Relaxed structures from a DFT study of an O vacancy near the interface of amorphous La2O3 on amorphous HfO2

They can include metastable forms and reference structures, such as a clean host or a free molecule. Learned potentials proposed many of the starting structures, and made any amorphous part.

A periodic cell (Hf40La36O133, charge +1, net moment 1 μB), relaxed in r2SCAN:
209
Lattice="11 0 0 0 11 0 0 0 24.8596" pbc="T T T"
La 1.984 9.173 0.082
La 1.24 4.702 0.296
O 4.428 6.16 0.29
Hf 9.679 7.118 0.34
O 8.274 2.162 0.373
O 0.603 7.349 0.849
La 7.609 10.549 0.908
O 0.724 10.828 0.885
La 4.368 1.947 1.096
O 8.896 8.532 1.448
O 0.311 3.046 1.512
La 7.573 4.368 1.452
O 5.918 8.567 1.58
O 9.482 5.664 1.75
O 2.905 8.555 2.061
O 6.001 0.597 2.257
O 3.702 3.809 2.36
La 4.037 6.021 2.828
La 0.761 0.794 2.97
O 6.369 5.721 3.035
O 3.245 0.831 3.169
La 4.568 9.795 3.219
La 0.784 7.972 3.292
O 9.501 0.151 3.411
La 7.713 7.695 3.388
O 8.163 3.486 3.527
La 10.579 4.297 3.643
O 1.565 5.89 3.772
La 7.574 1.25 3.987
La 3.454 2.801 4.526
O 9.747 7.831 4.477
O 6.656 9.45 4.507
O 1.102 10.012 4.486
O 0.934 2.599 4.552
O 4.266 4.974 5.036
O 3.913 8.21 5.013
O 5.757 2.274 5.226
La 6.591 4.518 5.297
La 9.862 10.076 5.669
O 7.333 6.68 5.769
O 9.965 4.35 5.87
O 8.523 0.959 6.181
La 2.671 10.512 6.212
La 2.656 6.438 6.317
La 5.781 8.331 6.504
La 9.607 6.557 6.591
O 0.687 7.611 6.564
O 2.768 1.948 6.724
La 0.386 2.62 6.825
O 5.069 10.516 7.125
O 0.573 10.865 7.18
La 6.595 1.278 7.394
O 9.021 8.809 7.606
O 1.483 4.435 7.808
O 3.085 8.719 7.842
O 6.485 3.587 7.87
O 4.191 5.746 7.947
La 3.767 3.429 8.33
La 0.722 8.868 8.521
O 9.384 6.255 9.007
O 5.96 8.118 9.065
La 4.398 9.991 9.376
O 7.364 0.597 9.577
O 4.371 1.358 9.601
La 7.76 4.62 9.565
La 8.239 8.333 9.663
La 0.573 5.051 10.032
La 4.076 6.665 9.971
O 1.743 7.099 10.043
O 2.096 10.3 10.042
La 9.547 0.738 10.274
O 2.729 3.87 10.438
O 10.231 9.461 10.393
O 9.464 3.403 10.489
La 2.123 1.342 10.89
O 5.922 4.079 11.095
La 6.092 1.743 11.329
O 7.755 6.071 11.61
O 3.948 8.582 11.573
La 1.322 8.81 11.792
O 0.066 1.23 12.244
O 8.344 1.226 12.188
O 4.43 5.881 12.32
O 10.786 7.031 12.342
O 7.708 9.589 12.347
O 3.858 1.627 12.414
O 0.933 4.625 12.463
La 3.152 3.912 12.825
Hf 6.389 5.176 12.797
La 9.706 3.182 12.887
La 8.676 7.701 13.109
O 2.071 10.731 13.208
O 7.234 3.356 13.346
Hf 4.242 7.688 13.333
O 6.042 0.777 13.647
O 2.23 7.459 13.584
O 6.236 7.203 13.67
Hf 8.058 10.991 13.688
Hf 0.729 6.151 13.853
Hf 3.901 0.362 14.061
Hf 0.446 0.527 14.199
O 9.903 9.856 14.161
O 4.415 9.415 14.428
O 5.231 4.401 14.47
O 9.598 1.474 14.583
O 1.317 2.285 14.611
O 10.584 4.54 14.737
O 7.906 5.841 14.794
O 2.384 5.022 14.9
Hf 6.306 2.506 14.956
O 10.312 7.228 15.025
O 4.192 2.029 15.079
O 7.643 8.981 15.428
O 4.459 7.045 15.483
O 7.486 0.807 15.708
Hf 6.567 7.117 15.749
O 2.687 10.865 15.885
Hf 1.125 3.7 15.99
O 8.069 3.364 16.075
Hf 4.134 4.881 16.132
Hf 9.358 5.393 16.148
Hf 9.708 8.892 16.088
O 10.989 0.021 16.241
O 5.097 0.008 16.442
Hf 3.95 9.068 16.413
Hf 9.292 1.426 16.715
O 5.455 3.038 16.875
O 2.909 3.425 16.888
O 0.381 5.655 16.89
O 8.654 7.169 17.03
Hf 6.817 10.266 17.035
Hf 3.774 1.532 17.18
O 10.681 2.904 17.173
O 5.942 5.577 17.201
O 2.223 8.356 17.18
O 5.758 8.445 17.22
O 8.818 10.413 17.435
O 3.342 6.031 17.635
Hf 1.454 10.326 17.567
O 10.85 8.902 17.751
Hf 7.105 3.668 17.892
O 1.862 1.365 18.046
O 8.765 4.869 18.071
O 7.88 1.816 18.217
Hf 1.419 6.591 18.296
O 3.498 10.295 18.256
O 1.422 4.496 19.001
Hf 4.834 6.248 18.968
O 6.25 10.314 18.981
O 10.106 1.038 19.071
O 4.629 1.678 19.134
Hf 0.582 2.616 19.168
Hf 8.887 6.504 19.206
O 8.477 8.488 19.223
Hf 9.85 9.997 19.328
O 6.845 6.498 19.642
O 0.928 10.306 19.574
O 10.859 6.934 19.658
O 4.463 4.544 19.826
O 7.045 3.426 19.892
Hf 4.472 10.776 19.944
O 2.72 6.629 20.088
O 4.78 7.943 20.077
Hf 6.687 8.614 20.15
O 9.951 3.27 20.319
Hf 8.439 1.846 20.354
O 1.729 2.59 20.837
Hf 5.263 2.83 20.792
Hf 2.434 4.666 20.821
O 8.493 10.746 20.785
O 10.344 9.094 21.242
O 3.157 9.639 21.159
O 9.066 5.841 21.288
O 5.749 9.949 21.404
O 0.648 5.19 21.505
Hf 1.226 9.929 21.482
O 6.71 1.661 21.64
O 4.126 1.047 21.651
Hf 3.614 7.632 21.845
O 7.57 7.934 21.802
Hf 10.826 7.008 21.937
O 3.734 3.495 22.02
Hf 10.111 4.024 22.278
O 6.123 4.224 22.31
O 9.09 2.18 22.42
O 1.542 8.105 22.435
Hf 7.359 5.932 22.501
Hf 8.576 9.556 22.536
O 2.986 5.832 22.595
O 1.087 0.425 22.693
O 5.383 6.673 22.681
Hf 2.485 2 22.809
Hf 5.005 10.703 23.122
O 0.654 3.116 23.359
O 8.397 4.382 23.434
O 9.714 8.075 23.372
Hf 7.26 2.553 23.492
Hf 4.515 4.762 23.609
O 4.121 8.811 23.646
O 10.611 5.731 23.664
O 6.708 9.428 23.833
O 9.088 10.728 23.968
O 3.367 0.563 24.125
O 6.059 0.977 24.203
O 3.081 3.374 24.364
O 7.429 6.621 24.45
La 10.479 1.435 24.577
Hf 5.695 7.741 24.649
O 5.85 3.619 24.772

A periodic cell (Hf40La36O133, charge +1, net moment 1 μB), relaxed in r2SCAN:
209
Lattice="11 0 0 0 11 0 0 0 24.8596" pbc="T T T"
La 2.026 9.185 0.064
La 1.261 4.694 0.304
O 4.435 6.168 0.26
Hf 9.702 7.114 0.303
O 8.291 2.138 0.36
O 0.64 7.34 0.765
La 7.621 10.55 0.898
O 0.744 10.812 0.9
La 4.383 1.956 1.1
La 7.617 4.352 1.429
O 8.986 8.552 1.433
O 0.309 3.042 1.501
O 5.962 8.575 1.551
O 9.499 5.704 1.759
O 2.945 8.552 2.044
O 6.014 0.613 2.239
O 3.649 3.809 2.33
La 4.03 6.029 2.759
O 6.364 5.717 2.925
La 0.796 0.778 2.988
O 3.268 0.823 3.244
La 0.717 7.978 3.17
La 4.611 9.799 3.207
La 7.747 7.657 3.317
O 9.554 0.178 3.478
O 8.181 3.479 3.495
La 10.598 4.294 3.635
O 1.562 5.932 3.66
La 7.572 1.242 3.998
O 6.84 9.544 4.427
O 0.939 2.594 4.542
La 3.425 2.86 4.531
O 9.774 7.799 4.464
O 1.114 9.941 4.457
O 4.24 5.049 4.986
O 4.082 8.357 5.06
O 5.736 2.298 5.202
La 6.578 4.56 5.248
O 7.348 6.714 5.604
La 9.813 10.028 5.622
O 9.951 4.295 5.845
La 2.702 10.55 6.141
O 8.443 0.906 6.207
La 2.801 6.676 6.251
La 6.152 8.55 6.502
La 9.579 6.478 6.572
O 2.742 1.923 6.705
O 0.662 7.475 6.672
La 0.286 2.512 6.816
O 0.531 10.826 7.105
O 5.13 10.576 7.174
La 6.534 1.477 7.382
O 8.661 8.698 7.5
O 6.605 3.841 7.631
O 2.998 8.799 7.758
O 1.317 4.142 8.017
O 3.937 5.685 8.004
La 3.566 3.405 8.365
La 0.717 8.882 8.501
O 9.361 6.138 8.978
O 5.934 8.132 9.079
La 4.318 9.971 9.333
O 7.602 1.717 9.509
La 7.83 4.338 9.546
O 4.46 1.308 9.608
La 8.239 8.101 9.691
La 4.132 6.649 9.997
O 2.052 10.298 10.044
La 0.555 5.054 10.097
O 1.794 7.146 10.079
La 9.563 0.776 10.3
O 10.131 9.419 10.294
O 2.683 3.75 10.525
O 9.739 3.469 10.62
La 2.095 1.318 10.973
O 5.907 4.097 11.079
La 6.07 1.794 11.373
O 7.756 6.079 11.579
O 3.951 8.582 11.583
La 1.329 8.784 11.781
O 8.34 1.216 12.203
O 0.058 1.173 12.276
O 4.429 5.88 12.334
O 7.7 9.594 12.348
O 10.789 7.027 12.357
O 3.853 1.627 12.452
O 0.967 4.646 12.528
Hf 6.402 5.189 12.777
La 9.749 3.176 12.945
La 3.158 3.904 12.877
La 8.679 7.707 13.118
O 2.088 10.728 13.218
O 7.233 3.364 13.332
Hf 4.246 7.692 13.338
O 2.236 7.478 13.606
O 6.048 0.781 13.68
O 6.244 7.205 13.668
Hf 8.058 10.988 13.703
Hf 0.744 6.164 13.885
Hf 3.917 0.36 14.087
Hf 0.464 0.498 14.231
O 9.911 9.843 14.172
O 4.43 9.41 14.44
O 5.249 4.412 14.481
O 9.604 1.443 14.61
O 1.296 2.289 14.622
O 10.598 4.549 14.767
O 7.916 5.846 14.791
O 2.392 5.034 14.937
Hf 6.315 2.52 14.963
O 10.308 7.23 15.042
O 4.193 2.043 15.092
O 7.644 8.988 15.428
O 4.47 7.044 15.49
O 7.487 0.818 15.729
Hf 6.573 7.118 15.749
O 2.678 10.861 15.883
Hf 1.131 3.703 16.015
O 8.075 3.375 16.075
Hf 4.148 4.878 16.145
Hf 9.709 8.892 16.1
Hf 9.358 5.4 16.156
O 10.99 0.003 16.262
O 5.09 0.004 16.433
Hf 3.957 9.057 16.417
Hf 9.3 1.418 16.731
O 5.465 3.042 16.885
O 2.92 3.423 16.903
O 0.381 5.66 16.906
O 8.644 7.172 17.035
Hf 6.817 10.271 17.032
Hf 3.779 1.534 17.187
O 10.685 2.899 17.186
O 5.955 5.579 17.208
O 2.227 8.35 17.184
O 5.765 8.444 17.225
O 8.817 10.406 17.443
O 3.353 6.033 17.641
Hf 1.463 10.318 17.577
O 10.857 8.891 17.764
Hf 7.115 3.671 17.898
O 1.869 1.361 18.046
O 8.776 4.869 18.078
O 7.885 1.819 18.223
Hf 1.429 6.595 18.3
O 3.506 10.289 18.255
O 1.433 4.487 19
Hf 4.847 6.246 18.97
O 6.258 10.316 18.978
O 10.109 1.035 19.066
O 4.636 1.675 19.135
Hf 0.59 2.61 19.174
Hf 8.897 6.502 19.213
O 8.488 8.485 19.228
Hf 9.859 9.995 19.33
O 6.856 6.492 19.649
O 0.937 10.315 19.577
O 10.872 6.93 19.667
O 4.475 4.539 19.823
O 7.057 3.428 19.898
Hf 4.479 10.771 19.944
O 2.729 6.625 20.089
O 4.789 7.944 20.069
Hf 6.696 8.613 20.145
O 9.963 3.263 20.321
Hf 8.449 1.843 20.353
O 1.74 2.58 20.84
Hf 5.275 2.825 20.79
Hf 2.447 4.659 20.816
O 8.501 10.744 20.782
O 10.357 9.094 21.234
O 3.165 9.633 21.152
O 9.078 5.833 21.283
O 5.758 9.946 21.398
O 0.661 5.176 21.501
Hf 1.236 9.925 21.482
O 6.718 1.653 21.638
O 4.135 1.041 21.651
Hf 3.626 7.627 21.837
O 7.578 7.932 21.795
Hf 10.846 6.998 21.925
O 3.746 3.488 22.014
Hf 10.126 4.015 22.283
O 6.136 4.218 22.305
O 9.1 2.172 22.419
O 1.556 8.1 22.429
Hf 7.373 5.926 22.487
Hf 8.587 9.554 22.528
O 3.001 5.825 22.585
O 1.107 0.413 22.705
O 5.399 6.668 22.665
Hf 2.497 1.995 22.81
Hf 5.022 10.706 23.117
O 9.72 8.062 23.342
O 0.668 3.104 23.36
O 8.405 4.376 23.433
Hf 7.273 2.545 23.486
Hf 4.529 4.756 23.598
O 4.145 8.811 23.631
O 10.62 5.715 23.653
O 6.728 9.433 23.82
O 9.114 10.711 23.966
O 3.385 0.558 24.132
O 6.073 0.975 24.201
O 3.096 3.367 24.355
O 7.455 6.629 24.433
La 10.5 1.421 24.583
Hf 5.718 7.74 24.628
O 5.859 3.614 24.771

A periodic cell (Hf40La36O133, charge +2), relaxed in r2SCAN:
209
Lattice="11 0 0 0 11 0 0 0 24.8596" pbc="T T T"
La 2.059 9.194 0.041
O 4.457 6.178 0.249
La 1.254 4.695 0.291
Hf 9.725 7.122 0.281
O 8.312 2.147 0.367
O 0.675 7.34 0.727
La 7.649 10.55 0.895
O 0.82 10.839 0.917
La 4.478 2.018 1.026
La 7.716 4.341 1.411
O 9.04 8.554 1.45
O 0.312 3.065 1.53
O 6.021 8.565 1.543
O 9.559 5.719 1.764
O 2.961 8.581 2.042
O 6.018 0.652 2.25
O 3.643 3.749 2.369
La 4.051 5.987 2.706
O 6.383 5.676 2.912
La 0.843 0.739 3.025
La 0.698 7.966 3.104
La 4.665 9.796 3.205
La 7.769 7.639 3.301
O 9.584 0.181 3.445
O 8.258 3.51 3.541
O 3.245 0.66 3.719
La 10.665 4.291 3.709
O 1.612 5.958 3.698
La 7.629 1.267 3.979
O 6.967 9.583 4.449
O 9.781 7.739 4.455
O 1.054 9.851 4.479
O 0.944 2.551 4.554
La 3.409 2.874 4.598
O 4.275 5.089 4.972
O 4.139 8.464 5.072
O 5.808 2.293 5.231
La 6.549 4.571 5.19
O 7.339 6.689 5.609
La 9.812 9.974 5.563
O 10.153 4.311 6.02
La 2.768 6.784 6.125
La 2.743 10.603 6.091
O 8.692 1.067 6.225
La 6.187 8.569 6.518
La 9.545 6.491 6.602
O 0.629 7.43 6.723
O 2.704 2.107 6.814
La 0.144 2.266 6.848
O 0.533 10.84 7.043
O 5.209 10.616 7.219
La 6.679 1.435 7.361
O 8.603 8.742 7.474
O 6.293 3.815 7.732
O 2.979 8.834 7.717
O 3.447 5.594 7.96
La 3.957 3.383 8.346
La 0.699 8.907 8.497
O 9.335 6.196 9.013
O 5.885 8.068 9.022
O 0.396 2.342 9.188
La 4.302 9.922 9.342
O 7.643 1.809 9.491
O 4.47 1.314 9.606
La 7.757 4.433 9.592
La 8.193 8.182 9.713
La 3.909 6.544 9.993
O 2.033 10.332 10.019
O 1.669 7.171 10.094
O 10.097 9.52 10.247
La 9.675 0.973 10.268
La 0.421 5.097 10.316
O 2.736 4.009 10.407
La 2.072 1.492 10.676
O 9.536 3.688 10.824
O 5.844 4.093 11.05
La 6.088 1.782 11.377
O 7.662 6.121 11.543
O 3.89 8.543 11.529
La 1.268 8.867 11.79
O 8.347 1.18 12.183
O 0.119 1.286 12.244
O 4.376 5.876 12.334
O 10.769 6.958 12.308
O 7.65 9.545 12.323
O 3.784 1.621 12.386
O 0.96 4.616 12.539
Hf 6.337 5.196 12.753
La 3.143 3.862 12.882
La 9.657 3.2 13.053
La 8.658 7.678 13.109
O 7.165 3.35 13.295
Hf 4.217 7.706 13.31
O 2.052 10.663 13.262
O 6.022 0.767 13.642
O 2.207 7.51 13.586
O 6.216 7.194 13.656
Hf 8.042 10.946 13.669
Hf 0.747 6.178 13.888
Hf 3.877 0.364 14.026
O 9.907 9.839 14.101
Hf 0.459 0.534 14.18
O 4.426 9.426 14.406
O 5.222 4.413 14.462
O 9.584 1.417 14.598
O 1.298 2.294 14.657
O 10.614 4.573 14.784
O 7.923 5.852 14.779
Hf 6.29 2.49 14.946
O 2.384 5.048 14.922
O 10.325 7.249 15.017
O 4.184 2.034 15.052
O 7.662 8.984 15.399
O 4.457 7.059 15.472
O 7.479 0.804 15.697
Hf 6.563 7.123 15.729
O 2.71 10.881 15.891
O 8.082 3.362 16.042
Hf 1.135 3.717 16.038
Hf 4.143 4.901 16.127
Hf 9.735 8.926 16.069
Hf 9.365 5.43 16.158
O 10.994 10.966 16.213
O 5.11 0.014 16.446
Hf 3.964 9.081 16.393
Hf 9.298 1.416 16.708
O 5.47 3.032 16.857
O 2.939 3.435 16.886
O 0.382 5.682 16.915
O 8.67 7.191 17.029
Hf 6.829 10.266 17.022
Hf 3.779 1.532 17.161
O 10.679 2.895 17.18
O 5.958 5.584 17.187
O 2.237 8.363 17.163
O 5.773 8.449 17.197
O 8.831 10.409 17.425
O 3.357 6.047 17.635
Hf 1.47 10.325 17.558
O 10.87 8.892 17.752
Hf 7.12 3.661 17.865
O 1.867 1.371 18.024
O 8.77 4.874 18.061
O 7.887 1.81 18.2
Hf 1.44 6.631 18.288
O 3.509 10.291 18.252
O 1.442 4.481 18.984
Hf 4.863 6.253 18.952
O 6.272 10.31 18.972
O 10.113 1.036 19.059
O 4.639 1.679 19.124
Hf 0.597 2.607 19.167
Hf 8.908 6.508 19.196
O 8.502 8.49 19.225
Hf 9.873 9.995 19.318
O 6.873 6.5 19.646
O 0.949 10.326 19.564
O 10.883 6.939 19.667
O 4.49 4.549 19.811
O 7.062 3.422 19.87
Hf 4.493 10.774 19.926
O 2.734 6.637 20.078
O 4.806 7.947 20.058
Hf 6.714 8.618 20.148
Hf 8.458 1.844 20.332
O 9.967 3.266 20.313
O 1.745 2.581 20.839
Hf 5.285 2.828 20.767
Hf 2.461 4.663 20.791
O 8.512 10.748 20.777
O 3.179 9.639 21.138
O 10.375 9.106 21.226
O 9.096 5.832 21.275
O 5.769 9.947 21.394
O 0.682 5.176 21.499
Hf 1.253 9.937 21.469
O 4.149 1.046 21.646
O 6.731 1.661 21.629
Hf 3.642 7.642 21.816
O 7.608 7.942 21.801
Hf 10.866 7.002 21.907
O 3.761 3.497 21.997
Hf 10.145 4.013 22.272
O 6.162 4.22 22.299
O 9.117 2.17 22.415
O 1.576 8.108 22.412
Hf 7.401 5.932 22.478
Hf 8.619 9.567 22.522
O 3.027 5.837 22.566
O 1.141 0.408 22.719
O 5.428 6.677 22.661
Hf 2.516 2.004 22.8
Hf 5.049 10.72 23.106
O 9.756 8.076 23.334
O 0.68 3.102 23.367
O 8.428 4.377 23.435
Hf 7.304 2.556 23.462
Hf 4.546 4.78 23.565
O 10.628 5.715 23.643
O 4.173 8.826 23.622
O 6.756 9.448 23.82
O 9.149 10.708 23.981
O 3.429 0.586 24.14
O 6.11 0.989 24.196
O 3.122 3.391 24.345
O 7.494 6.638 24.43
La 10.532 1.422 24.605
Hf 5.749 7.748 24.61
O 5.889 3.638 24.775

A periodic cell (Hf40La36O133), relaxed in r2SCAN:
209
Lattice="11 0 0 0 11 0 0 0 24.8596" pbc="T T T"
La 2.048 9.175 0.048
La 1.27 4.674 0.332
O 4.458 6.177 0.258
Hf 9.713 7.093 0.296
O 8.322 2.141 0.362
O 0.662 7.323 0.747
La 7.668 10.556 0.934
O 0.745 10.783 0.884
La 4.403 1.978 1.111
O 0.314 3.029 1.508
La 7.682 4.31 1.461
O 9.018 8.523 1.455
O 5.984 8.574 1.564
O 9.549 5.673 1.756
O 2.963 8.554 2.032
O 6.062 0.653 2.253
O 3.582 3.833 2.324
La 4.041 6.034 2.73
O 6.364 5.671 2.918
La 0.788 0.758 2.973
La 0.678 7.986 3.117
O 3.277 0.848 3.221
La 4.618 9.829 3.192
La 7.726 7.642 3.328
O 9.531 0.16 3.437
O 8.236 3.487 3.573
La 10.638 4.298 3.727
O 1.576 5.971 3.694
La 7.574 1.24 4.067
O 9.756 7.759 4.432
O 6.934 9.606 4.436
O 1.129 9.906 4.428
O 0.911 2.536 4.52
La 3.374 2.872 4.548
O 4.227 5.057 4.983
O 4.152 8.418 5.009
O 5.714 2.284 5.212
La 6.508 4.547 5.256
O 7.298 6.698 5.603
La 9.821 9.966 5.585
O 10.146 4.318 5.999
La 2.739 6.801 6.116
La 2.744 10.606 6.16
O 8.677 1.046 6.278
La 6.172 8.618 6.514
La 9.522 6.509 6.621
O 0.597 7.501 6.64
O 2.63 2.116 6.774
La 0.095 2.258 6.84
O 0.528 10.817 7.047
O 5.057 10.668 7.078
O 8.63 8.704 7.396
La 6.682 1.389 7.518
O 6.222 3.869 7.683
O 2.954 8.844 7.667
O 3.309 5.611 7.966
La 3.929 3.411 8.273
La 0.69 8.877 8.509
O 5.8 7.935 8.948
O 9.437 6.247 8.995
O 0.302 2.264 9.149
La 4.371 9.961 9.34
O 4.434 1.387 9.51
O 7.724 2.188 9.481
La 7.751 4.542 9.581
La 8.084 8.374 9.681
La 3.944 6.556 9.968
O 2.06 10.332 10.008
O 1.7 7.224 10.1
La 9.554 0.904 10.208
La 0.4 5.19 10.311
O 10.132 9.486 10.271
O 2.715 3.974 10.391
La 2.021 1.515 10.583
O 9.573 3.86 10.87
O 5.822 4.105 11.054
La 6.091 1.728 11.285
O 3.935 8.556 11.532
O 7.644 6.143 11.567
La 1.285 8.892 11.78
O 0.122 1.244 12.229
O 8.346 1.171 12.169
O 3.76 1.561 12.344
O 4.367 5.881 12.339
O 10.809 6.962 12.314
O 7.671 9.508 12.403
O 0.999 4.626 12.547
Hf 6.332 5.174 12.733
La 3.163 3.839 12.818
La 9.692 3.197 13.005
La 8.679 7.648 13.105
O 7.208 3.366 13.307
Hf 4.234 7.71 13.303
O 2.053 10.611 13.328
O 6.034 0.777 13.631
O 2.231 7.52 13.596
O 6.222 7.176 13.677
Hf 8.044 10.952 13.667
Hf 0.784 6.176 13.885
Hf 3.885 0.357 13.999
Hf 0.444 0.517 14.148
O 9.921 9.838 14.124
O 4.455 9.427 14.424
O 5.235 4.396 14.464
O 9.583 1.421 14.597
O 1.311 2.269 14.642
O 10.629 4.565 14.781
O 7.946 5.862 14.831
Hf 6.306 2.488 14.922
O 2.407 5.03 14.915
O 4.197 2.01 15.045
O 10.355 7.242 15.03
O 7.682 8.956 15.448
O 4.463 7.051 15.487
O 7.486 0.785 15.706
Hf 6.564 7.111 15.732
O 2.751 10.876 15.93
Hf 1.15 3.692 16.005
O 8.1 3.341 16.052
Hf 4.148 4.89 16.116
Hf 9.758 8.916 16.075
Hf 9.399 5.424 16.171
O 0.014 10.976 16.222
Hf 3.982 9.079 16.406
O 5.138 0.003 16.494
Hf 9.311 1.412 16.69
O 5.483 3.015 16.853
O 2.946 3.42 16.881
O 0.415 5.665 16.919
Hf 6.855 10.247 17.038
O 8.742 7.184 17.073
Hf 3.798 1.52 17.158
O 10.704 2.884 17.182
O 5.968 5.569 17.195
O 2.252 8.354 17.17
O 5.783 8.431 17.224
O 8.855 10.416 17.441
O 3.369 6.029 17.644
Hf 1.487 10.323 17.563
O 10.888 8.9 17.764
Hf 7.134 3.644 17.861
O 1.889 1.362 18.048
O 8.78 4.862 18.068
O 7.918 1.805 18.212
Hf 1.458 6.618 18.295
O 3.521 10.267 18.285
O 1.458 4.483 19.003
Hf 4.878 6.246 18.953
O 6.29 10.303 18.992
O 10.138 1.035 19.109
O 4.654 1.673 19.136
Hf 0.613 2.609 19.171
Hf 8.924 6.51 19.19
O 8.512 8.494 19.244
Hf 9.889 9.996 19.331
O 6.887 6.499 19.645
O 0.967 10.309 19.576
O 10.894 6.935 19.672
O 4.501 4.549 19.825
O 7.07 3.416 19.873
Hf 4.51 10.771 19.94
O 2.744 6.634 20.09
O 4.818 7.932 20.075
Hf 6.722 8.61 20.16
Hf 8.476 1.845 20.346
O 9.981 3.275 20.321
O 1.761 2.581 20.845
Hf 5.298 2.825 20.777
Hf 2.472 4.662 20.809
O 8.523 10.745 20.795
O 10.384 9.1 21.242
O 3.195 9.633 21.16
O 9.104 5.833 21.289
O 5.781 9.94 21.413
O 0.69 5.18 21.506
Hf 1.266 9.927 21.477
O 6.742 1.661 21.64
O 4.16 1.041 21.661
Hf 3.655 7.629 21.832
O 7.608 7.932 21.814
Hf 10.867 6.999 21.922
O 3.773 3.491 22.01
Hf 10.152 4.018 22.282
O 6.165 4.217 22.31
O 9.125 2.174 22.422
O 1.583 8.099 22.426
Hf 7.405 5.924 22.492
Hf 8.615 9.558 22.535
O 3.037 5.828 22.58
O 1.139 0.412 22.706
O 5.434 6.671 22.675
Hf 2.527 1.999 22.808
Hf 5.05 10.713 23.127
O 0.694 3.104 23.365
O 8.433 4.375 23.441
O 9.756 8.07 23.352
Hf 7.295 2.551 23.487
Hf 4.555 4.761 23.597
O 4.175 8.814 23.637
O 10.638 5.711 23.651
O 6.756 9.44 23.84
O 9.132 10.712 23.981
O 3.412 0.565 24.148
O 6.099 0.985 24.211
O 3.126 3.372 24.354
O 7.491 6.632 24.442
La 10.527 1.418 24.572
Hf 5.751 7.747 24.628
O 5.892 3.63 24.789
